DFT results

With r2SCAN+rVV10, we obtain for Sr2SnTe2S2 (space group P21/m) (remark: has imaginary modes; without LO-TO splitting) a maximum zone-center phonon frequency (no LO-TO splitting) of 355 cm-1.
With r2SCAN+U, we obtain for Ba2BiCoO5 (space group Cmc21) (remark: has imaginary modes; without LO-TO splitting) a maximum zone-center phonon frequency (no LO-TO splitting) of 640 cm-1.
With r2SCAN, we obtain for Ag1 F6 Zn1 (space group P-31c) (remark: without LO-TO splitting) a maximum zone-center phonon frequency (no LO-TO splitting) of 586 cm-1.
With r2SCAN, we obtain for In6WO12 (space group R-3) (remark: without LO-TO splitting) a maximum zone-center phonon frequency (no LO-TO splitting) of 819 cm-1.
Calculations on Ba4 O19 Sb6 (space group I23) with r2SCAN (remark: without LO-TO splitting) yield a maximum zone-center phonon frequency (no LO-TO splitting) of 756 cm-1.
With r2SCAN+U, we obtain for (VO)2P2O7 (vanadyl diphosphate) (space group Pbcn) (remark: without LO-TO splitting) a maximum zone-center phonon frequency (no LO-TO splitting) of 1227 cm-1.
Calculations on ZnGeO3 (zinc metagermanate) (space group C2/c) with r2SCAN (remark: without LO-TO splitting) yield a maximum zone-center phonon frequency (no LO-TO splitting) of 828 cm-1.
Calculations on Al1 Mg1 Y1 (space group P-62m) with r2SCAN (remark: without LO-TO splitting) yield a maximum zone-center phonon frequency (no LO-TO splitting) of 307 cm-1.
Calculations on Ga4 Mn1 (space group Im-3m) with r2SCAN (remark: without LO-TO splitting) yield a maximum zone-center phonon frequency (no LO-TO splitting) of 341 cm-1.
Calculations on Ag1 Cl4 Hg1 (space group P21/c) with r2SCAN+rVV10 (remark: without LO-TO splitting) yield a maximum zone-center phonon frequency (no LO-TO splitting) of 333 cm-1.
Calculations on SnP2N4 (space group Cmm2) with r2SCAN (remark: without LO-TO splitting) yield a maximum zone-center phonon frequency (no LO-TO splitting) of 1272 cm-1.
When MgTe (phase not stated) is measured, the zone-centre TO phonon is 235 cm⁻¹ (300 K, Raman spectroscopy). With r2SCAN+rVV10, we obtain for MgTe (magnesium telluride) (space group Fm-3m) (remark: without LO-TO splitting) a maximum zone-center phonon frequency (no LO-TO splitting) of 152 cm-1.
With r2SCAN, we obtain for Ag2 S3 Te1 (space group Cc) (remark: without LO-TO splitting) a maximum zone-center phonon frequency (no LO-TO splitting) of 364 cm-1.
With r2SCAN, we obtain for C3 N2 Ti6 (space group C2/m) (remark: without LO-TO splitting) a maximum zone-center phonon frequency (no LO-TO splitting) of 742 cm-1.
Calculations on As2 Ba1 Mg1 Sr1 (space group Cmc21) with r2SCAN+rVV10 (remark: without LO-TO splitting) yield a maximum zone-center phonon frequency (no LO-TO splitting) of 264 cm-1.
Calculations on K3 Np1 O6 (space group P21/c) with r2SCAN (remark: without LO-TO splitting) yield a maximum zone-center phonon frequency (no LO-TO splitting) of 887 cm-1.